First-principles data

Crystal, Case, Theory, Remark, Result
reaction chain-C6* → CCCCC* + C* on Al/Sc-terminated Al3Sc(111), chain-C6: a chain of bare carbon atoms, RPBE//rev-vdW-DF2, not checked against measurements; an adsorbed atom has sunk below the surface, ΔEr (each adsorbed species calculated separately) -0.18 eV
reaction Pt(CH3)2(cod)* → Pt(CH2)(CH3)(cod)* + H* on Si-terminated PtSi(011) (axes b < a < c), "cod: 1,5-cyclooctadiene", optB88-vdW//rev-vdW-DF2, this method puts whole depositions too far uphill, ΔEr (each adsorbed species calculated separately) -0.69 eV
step in which adsorbed MoO2Cl2 and adsorbed B react to give adsorbed MoO2Cl and adsorbed BCl on Mo(321), -, RPBE//rev-vdW-DF2, this method puts whole depositions too far uphill, ΔEr (each adsorbed species calculated separately) 0.07 eV
reaction cyclo[CH(SiH2)CHCHCHCH]* → (Cp)* + SiH2* on Ni/Si-terminated NiSi(010) (axes b < a < c), -, rev-vdW-DF2, not checked against measurements, ΔEr (each adsorbed species calculated separately) -0.28 eV
elementary step CHC* + * → CH* + C* on Ni(111), -, rev-vdW-DF2, not checked against measurements, ΔEr (each adsorbed species calculated separately) 0.44 eV
CH3NH2(ads) → CH3NH(ads) + H(ads) on Si-terminated IrSi(011) (axes b < a < c), -, r2SCAN+rVV10//rev-vdW-DF2, not checked against measurements, ΔEr (each adsorbed species calculated separately) 0.03 eV
elementary step MoF3* → MoF2* + F* on β-Mo2N(001) (Mo/N termination), -, optB88-vdW//rev-vdW-DF2, this method puts whole depositions too far uphill, ΔEr (each adsorbed species calculated separately) -0.08 eV
clean (100) facet of Cu, "reaction HfCl4 → HfCl3* + Cl* at a full inhibitor layer of aniline (bound by aniline → C6H6N* + ½ H2; 3.9 per nm²), slab cell with a surface area of 1.01 nm²", optB88-vdW//r2SCAN+rVV10, "not checked against measurements; the inhibitors move aside, over an unknown barrier", "reaction energy to the adsorbed products, relative to the separated reactants -0.63 eV"
reaction AlH(CH3)2* + RhF6* → AlH(CH3)2F* + RhF5* on the Al/Rh-terminated RhAl(110) surface, -, RPBE//rev-vdW-DF2, this method puts whole depositions too far uphill; a bond is so stretched that an adsorbate may be little more than its pieces; a pose with a barely broken bond is lower, ΔEr (each adsorbed species calculated separately) -3.67 eV
elementary step CH4* + * → CH3* + H* on NbSi2(10-12) with Si termination, -, optB88-vdW//rev-vdW-DF2, not checked against measurements, ΔEr (each adsorbed species calculated separately) -0.32 eV
the reaction Ir(CH2CHCH2)(CO)3* + O* → Ir(CH2CHCH)(CO)3* + OH* on Ir(111), -, optB88-vdW//rev-vdW-DF2, this method puts whole depositions too far uphill; a bond is so stretched that an adsorbate may be little more than its pieces; a ligand is bound by another atom than usual, ΔEr (each adsorbed species calculated separately) 0.29 eV
otherwise chlorine-terminated Si(001) 2x1 surface, "reaction Cl* + H* → HCl(g) (recombinative desorption) at the two atoms of one dimer (Si-Cl and Ge-H), lateral cell area of 2.36 nm²", RPBE//r2SCAN+rVV10, not checked against measurements, "ΔE to the non-interacting products (reaction energy) 1.89 eV; reaction energy to the adsorbed products, before desorption 1.74 eV; E_des (product) 0.15 eV"
fluorosilicate glass (SiOF) with 7% F (modelled as Si36F8O68), "reaction Si-F + NH3 → Si-NH2 + HF of one molecule with one Si-F bond, at one 1.58 Å bond picked as typical, with the attacked Si bonded to F at 1.58, O at 1.60, O at 1.62 and O at 1.62 Å, and the leaving F to 1 Si", rev-vdW-DF2 on r2SCAN+rVV10 geometries, the same calculation in r2SCAN+rVV10 missed its lab check on reaction energies; the glass is a bond-switching model, "reaction energy ΔE (from the isolated molecule and bare glass, byproduct released as gas, negative if favorable) 0.73 eV"
elementary step CH2CH* + * → CH2C* + H* on RuAl(100) with Al termination, -, r2SCAN+rVV10//rev-vdW-DF2, not checked against measurements, ΔEr (each adsorbed species calculated separately) 0.78 eV
"amorphous Si36N22C28H54 (SiCN:H, [H] = 39 at.%)", "reaction Si-N + CH3OH → Si-OCH3 + H-N of one molecule with one Si-N bond, for a single 1.75 Å bond selected for its low transition-state energy, attacked Si coordinated by 1 H and 3 N, leaving N by 3 Si at 113° and 122° to that bond", r2SCAN on r2SCAN+rVV10 geometries, the same calculation in r2SCAN+rVV10 missed its lab check on reaction energies; the glass is a bond-switching model, "energy of reaction from the separated gas molecule and glass, negative when energetically favored -0.01 eV"
a-TiO2 with an OH site density of 4.1 sites/nm², "reaction O-H* + MoCl5 → O-MoCl4* + HCl at a full inhibitor layer of butanethiol (bound by BuSH + OH* → C4H9S* + H2O; 2.7 per nm²), slab cell with a surface area of 1.46 nm²", optB88-vdW//r2SCAN+rVV10, not checked against measurements; one patch of a glass that a learned potential made; other bonds change too, overall energy change of reaction from isolated reactants to isolated products 0.02 eV
AlH3Br* → AlH2Br* + H* step on the Al-terminated γ-TiAl(110) slab, -, optB88-vdW//rev-vdW-DF2, this method puts whole depositions too far uphill; a bond is so stretched that an adsorbate may be little more than its pieces, ΔEr (each adsorbed species calculated separately) -0.25 eV
the reaction SiH2Cl2* → SiH2Cl* + Cl* on Si-terminated C54-TiSi2(111) precovered with 8.8 Si per nm², 1.36 nm² cell, rev-vdW-DF2, not checked against measurements, ΔEr (each adsorbed species calculated separately) -0.42 eV
"H-terminated Si(100)-(2×1), one H per surface dimer atom", "reaction Si-H* + Hf(MeCp)2Me2 → Si-Me* + HfH(MeCp)2Me (Hf(MeCp)2Me2 = dimethylbis(methylcyclopentadienyl)hafnium), slab cell with a surface area of 1.18 nm²", HSE06-D3(BJ)//r2SCAN+rVV10, not checked against measurements, "reaction energy to the adsorbed products, relative to the separated reactants -0.87 eV; overall energy change of reaction from isolated reactants to isolated products -0.24 eV; byproduct desorption energy, E_des 0.63 eV"
a-SiO2 with an OH site density of 4.1 sites/nm², "reaction [C4H10O2Si]H* + MoO2Cl2 → [C4H10O2Si]MoO2Cl* + HCl at a full inhibitor layer of butyltrihydroxysilane (bound by Si(nBu)(OH)3 + H* → SiC4H11O2* + H2O; 2.8 per nm²), less one molecule per cell,, slab cell with a surface area of 1.45 nm²", r2SCAN+rVV10, not checked against measurements; one patch of a glass that a learned potential made; the slab has a lower form, "reaction energy to the adsorbed products, relative to the separated reactants -0.80 eV"
hydroxylated beta-Ga2O3 (010) surface with 5.8 terminal and 5.8 bridging OH groups per square nanometre, "reaction O-H* + (O)2GaEt* → (O)3Ga* + C2H6 (later ligand exchange; following O-H* + GaEt3 → O-GaEt2* + C2H6 and then O-H* + O-GaEt2* → (O)2GaEt* + C2H6; the grafted Ga is bonded to two O and two OH of the surface), lateral cell area of 1.37 nm²", r2SCAN+rVV10, not checked against measurements, "ΔE to the non-interacting products (reaction energy) 0.63 eV; reaction energy to the adsorbed products, before desorption 0.24 eV; E_des (product) 0.40 eV"
reaction Ni(CH3NC(CH2)NCH3)(Me-amd)* → Ni(Me-amd)* + CH3NC(CH2)NCH3* on Si-terminated NiSi2(111), "Me-amd: N,N'-dimethylacetamidinate", optB88-vdW//rev-vdW-DF2, this method puts whole depositions too far uphill, ΔEr (each adsorbed species calculated separately) -0.92 eV
reaction RhO(hfac)* → Rh(hfac)* + O* on Rh(111), hfac: hexafluoroacetylacetonate, RPBE//rev-vdW-DF2, this method puts whole depositions too far uphill, ΔEr (each adsorbed species calculated separately) 0.19 eV
OH-covered wurtzite ZnO(0001) with 5.6 bridging OH groups per nm², "reaction O-H* + O-Sn(NMe2)3* → (O)2Sn(NMe2)2* + HNMe2 (later ligand exchange; following O-H* + Sn(NMe2)4 → O-Sn(NMe2)3* + HNMe2; the grafted Sn is bonded to one O and one OH of the surface), lateral cell area of 1.08 nm²", r2SCAN+rVV10, not checked against measurements; the polar slab has an unscreened field, "ΔE to the non-interacting products (reaction energy) 0.67 eV; reaction energy to the adsorbed products, before desorption -0.27 eV; E_des (product) 0.94 eV"
borophosphosilicate glass with three B and two P to 14 Si (modelled as Si28B6P4O75), "reaction B-O + H2 → B-H + H-O of one molecule with one B-O bond, at one 1.35 Å bond picked as typical, with the attacked B bonded to 3 O, and the leaving O to 1 B and 1 Si at an angle of 149° to the bond", PBE0-D3(BJ) on r2SCAN+rVV10 geometries, the same calculation in r2SCAN+rVV10 missed its lab check on reaction energies; the glass is a bond-switching model; the attacked bond doesn't fully break, "energy of reaction from the separated gas molecule and glass, negative when energetically favored 0.62 eV"
the reaction CCHCHCHCHCC* → CCHCHCCHCC* + H* on Ru(10-15), -, r2SCAN+rVV10//rev-vdW-DF2, not checked against measurements, ΔEr (each adsorbed species calculated separately) -0.49 eV
reaction tmm* → CH2C(CH)CH2* + H* on N-terminated ε-TaN(10-11), tmm: trimethylenemethane, r2SCAN+rVV10//rev-vdW-DF2, not checked against measurements, ΔEr (each adsorbed species calculated separately) -0.29 eV
elementary step CHNH* + * → CNH* + H* on Mo5Si3(110) with Si termination, -, rev-vdW-DF2, not checked against measurements, ΔEr (each adsorbed species calculated separately) 0.39 eV
clean (110) facet of W, "reaction Hf(NMe2)4 → C8H23HfN4* + H* (by C-H scission; Hf(NMe2)4 = tetrakis(dimethylamido)hafnium) at a full inhibitor layer of CF3COOH (bound by CF3COOH → C2OF3* + O* + ½ H2; 3.4 per nm²), less one molecule per cell,, slab cell with a surface area of 1.48 nm²", rev-vdW-DF2//r2SCAN+rVV10, "not checked against measurements; a product has no bond to the surface, and might desorb", "reaction energy to the adsorbed products, relative to the separated reactants -1.63 eV"
amorphous Y2Si2O7, "reaction Si-O + H2O → Si-OH + H-O of one molecule with one Si-O bond, at one 1.66 Å bond picked as typical, with the attacked Si bonded to 4 O, and the leaving O to 1 Si and 2 Y at angles of 99° and 126° to the bond", PBE0-D3(BJ) on r2SCAN+rVV10 geometries, the same calculation in r2SCAN+rVV10 missed its lab check on reaction energies; a learned potential made the glass; other bonds change too; the search is unsure in glasses with a metal, "energy of reaction from the separated gas molecule and glass, negative when energetically favored 0.79 eV"
splitting of chemisorbed or physisorbed Al(CH3)I into AlI* + CH3* on aluminum-terminated θ-CuAl2(001), -, optB88-vdW//rev-vdW-DF2, this method puts whole depositions too far uphill, ΔEr (each adsorbed species calculated separately) 0.29 eV
the reaction TaBr* + H* → Ta* + HBr* on Al-terminated Al3Ta(110), -, optB88-vdW//rev-vdW-DF2, this method puts whole depositions too far uphill, ΔEr (each adsorbed species calculated separately) 2.13 eV